Crystal & Space group & System & Functional & Remark & Result & observed \\
\hline
Ca$_{2}$LaAg$_{2}$In$_{7}$ & #166 & - & r2SCAN & - & theoretical density 6.779 g/cc; average nearest-neighbor distance 3.032 Å; a-axis lattice constant 6.084 Å; unit-cell parameter c 28.39 Å; average distance from the In site to the atoms in its nearest-neighbour shell 3.001 Å & - \\
Ba2Sc2O5 & C2/m & - & r2SCAN & - & theoretical density 4.944 g/cc; average nearest-neighbor distance 2.135 Å; a-axis lattice constant 11.77 Å; unit-cell parameter b 4.232 Å; unit-cell parameter c 6.292 Å; conventional-cell β 107.7 deg & - \\
MgCdZnSe2S & P21 & - & HSE06 & - & theoretical density 4.372 g/cc; average nearest-neighbor distance 2.471 Å & - \\
YSc$_{4}$InN$_{6}$ & #10 & - & r2SCAN & - & theoretical density 5.303 g/cc; average nearest-neighbor distance 2.275 Å; a-axis lattice constant 5.617 Å; unit-cell parameter b 3.261 Å; unit-cell parameter c 7.995 Å; conventional-cell β 90.30 deg & - \\
CTe$_{2}$ & #136 & - & r2SCAN+D3(BJ) & - & theoretical density 4.053 g/cc; average nearest-neighbor distance 1.904 Å; a-axis lattice constant 6.885 Å; unit-cell parameter c 4.619 Å; average distance from the Te site to the atoms in its nearest-neighbour shell 1.904 Å & - \\
C4H14F2CoN2O6 & P21/c & - & PBEsol & - & theoretical density 1.987 g/cc; average nearest-neighbor distance 1.138 Å; a-axis lattice constant 9.331 Å; unit-cell parameter b 6.203 Å; unit-cell parameter c 9.234 Å; conventional-cell β 117.7 deg & - \\
In$_{4}$Cd$_{3}$ & #166 & under 1.5 GPa & r2SCAN & - & theoretical density 7.763 g/cc; average nearest-neighbor distance 3.106 Å; volumetric strain -3.754 % & - \\
Cu$_{2}$In$_{2}$O$_{2}$SSe & #99 & - & r2SCAN+D3(BJ) & - & theoretical density 6.834 g/cc; average nearest-neighbor distance 2.265 Å; a-axis lattice constant 3.812 Å; unit-cell parameter c 8.356 Å; avg. NN distance at the In site (4 neighbors) 2.167 Å & - \\
Y$_{2}$Hf$_{3}$ZrRh$_{6}$ & #107 & - & r2SCAN & - & theoretical density 10.73 g/cc; average nearest-neighbor distance 2.800 Å; a-axis lattice constant 4.597 Å; unit-cell parameter c 20.82 Å; avg. NN distance at the Zr site (8 neighbors) 2.789 Å & - \\
NbMn$_{4}$Mo$_{5}$ & #123 & - & r2SCAN & doubtful & theoretical density 8.916 g/cc; average nearest-neighbor distance 2.669 Å; a-axis lattice constant 3.129 Å; unit-cell parameter c 15.07 Å; avg. NN distance at the Nb site (8 neighbors) 2.731 Å & - \\
Cu$_{8}$Co & #139 & - & r2SCAN & - & theoretical density 9.083 g/cc; average nearest-neighbor distance 2.470 Å; a-axis lattice constant 8.886 Å; unit-cell parameter c 2.627 Å; avg. NN distance at the Cu site (8 neighbors) 2.473 Å & - \\
K$_{2}$Ge$_{2}$Br$_{4}$ICl & #6 & - & r2SCAN & - & theoretical density 3.357 g/cc; average nearest-neighbor distance 2.647 Å; a-axis lattice constant 6.127 Å; unit-cell parameter b 7.414 Å; unit-cell parameter c 8.048 Å; conventional-cell β 107.4 deg & - \\
Sn$_{2}$InN & #160 & - & r2SCAN & - & theoretical density 7.184 g/cc; average nearest-neighbor distance 2.625 Å; a-axis lattice constant 3.297 Å; unit-cell parameter c 26.98 Å; avg. NN distance at the Sn site (3 neighbors) 2.506 Å & - \\
La$_{2}$Pd$_{4}$Si$_{4}$ON & #123 & - & PBEsol & - & theoretical density 7.242 g/cc; average nearest-neighbor distance 2.126 Å; a-axis lattice constant 4.016 Å; unit-cell parameter c 12.02 Å; avg. NN distance at the Pd site (4 neighbors) 2.381 Å & - \\
MnCoLiAu$_{6}$ & #8 & - & r2SCAN & - & theoretical density 14.82 g/cc; average nearest-neighbor distance 2.708 Å; a-axis lattice constant 8.754 Å; unit-cell parameter b 4.070 Å; unit-cell parameter c 8.476 Å; conventional-cell β 104.8 deg & - \\
Cs$_{3}$RbNa$_{2}$BiAs & #156 & - & r2SCAN & - & theoretical density 3.905 g/cc; average nearest-neighbor distance 3.553 Å; a-axis lattice constant 5.680 Å; unit-cell parameter c 12.39 Å; average distance from the Na site to the atoms in its nearest-neighbour shell 3.531 Å & - \\
Ge$_{2}$Mg$_{2}$S$_{3}$Te & #8 & - & PBEsol & - & theoretical density 4.201 g/cc; average nearest-neighbor distance 2.559 Å; a-axis lattice constant 12.89 Å; unit-cell parameter b 3.842 Å; unit-cell parameter c 6.738 Å; conventional-cell β 98.22 deg & - \\
BaSr2FeO5 & Immm & spins alternating (001) planes & PBEsol & - & theoretical density 5.831 g/cc; average nearest-neighbor distance 2.141 Å & - \\
Na$_{2}$Li$_{4}$UO$_{6}$ & #164 & - & HSE06 & - & theoretical density 3.934 g/cc; average nearest-neighbor distance 2.110 Å; a-axis lattice constant 5.998 Å; unit-cell parameter c 5.524 Å; avg. NN distance at the Na site (3 neighbors) 2.220 Å & - \\
Cu$_{2}$InSn & #59 & initial space group P21/m & r2SCAN & - & theoretical density 8.106 g/cc; average nearest-neighbor distance 2.592 Å; a-axis lattice constant 4.116 Å; unit-cell parameter b 5.031 Å; unit-cell parameter c 7.134 Å; minimum nearest-neighbour distance for Sn 2.665 Å & - \\
LaFeO$_{3}$ & #221 & - & PBEsol & - & theoretical density 7.314 g/cc; average nearest-neighbor distance 2.060 Å; a-axis lattice constant 3.806 Å; avg. NN distance at the Fe site (6 neighbors) 1.903 Å & LaFeO3 (orthorhombic perovskite, Pbnm, Pnma): density 6.705 g/cm³ (powder, XRD Rietveld refinement) \\
Co$_{3}$Si & #221 & opposite spins on successive (111) layers & PBEsol & - & theoretical density 8.405 g/cc; average nearest-neighbor distance 2.428 Å & - \\
Fe$_{3}$In$_{2}$Si$_{4}$ & #63 & - & r2SCAN & - & theoretical density 6.826 g/cc; average nearest-neighbor distance 2.395 Å; a-axis lattice constant 3.657 Å; unit-cell parameter b 12.96 Å; unit-cell parameter c 10.46 Å; avg. NN distance at the In site (11 neighbors) 2.783 Å & - \\
Cu$_{3}$AsS$_{4}$ & #6 & - & r2SCAN & - & theoretical density 4.452 g/cc; average nearest-neighbor distance 2.253 Å & Cu3AsS4 (enargite, Pmn21): density 4.4 g/cm³ (specific gravity) \\